1. otherwise Cl-covered Si(001) with a (2×1) reconstruction, reaction GeH4(g) → GeH3* + H* (dissociative adsorption) at the two atoms of one dimer (bare Si and bare Si), in-plane supercell area 2.36 nm²: transition-state theory on HSE06-D3(BJ)//r²SCAN+rVV10 with a CCSD(T) cluster correction (remark: r2SCAN+rVV10 missed its lab check on barriers) log10 of the rate coefficient in s⁻¹ for crossing the barrier out of the adsorbed state at 800 °C 10.6, log10 of the rate coefficient in s⁻¹ for crossing the barrier out of the adsorbed state at 1000 °C 10.9
2. reaction Rh(EtCp)(chd)* + O* → Rh(chd)* + cyclo[C(CH2CH3)(O)CHCHCHCH]* on Rh(111), chd: 1,3-cyclohexadiene: RPBE//rev-vdW-DF2 (remark: this method puts whole depositions too far uphill) ΔE_rxn (species adsorbed separately) -0.86 eV